Simulation summary

Ca3Bi8MgSn4O24 [R3] (no spin) was studied in HSE06, where its volume equals 15 Å3/atom.
the rhombohedral In3 O6 V1 (11$\bar{2}$0) surface [#148] was studied in r2SCAN, where its valence band maximum below the vacuum level equals 4.4 eV.